| Formula | Space group | Case | Theory | Result |
|---|---|---|---|---|
| CaZrMn4Si4 | P4/mmm | Ta substituting for Zr, 1 in 4 | r²SCAN+rVV10 | density of states within about 0.4 eV of the Fermi level 0.442 states/eV per atom; spin polarisation near the Fermi level -29.77 %; net spin moment of the cell 35.96 μB; largest spin moment on one atom 2.462 μB |
| La1 Pt1 Sb1 | P63mc, hexagonal | neutral vacancy on the Sb sublattice, simulation box of 24 atoms | DFT-r2SCAN | density of states within about 0.4 eV of the Fermi level 0.333 states/eV per atom |
| Cu5 Pt7 | P4mm, tetragonal | Ni-on-Pt substitution (site 4 of 7), with 14.3% nickel | DFT-PBEsol | density of states within about 0.4 eV of the Fermi level 1.003 states/eV per atom; spin polarisation near the Fermi level -10.44 %; net spin moment of the cell 1.155 μB; largest spin moment on one atom 0.607 μB |
| Ir3 Mo1 | P63/mmc, hexagonal | Zn-on-Ir substitution, 1/18 substitution | DFT (LDA) | density of states within about 0.4 eV of the Fermi level 0.664 states/eV per atom |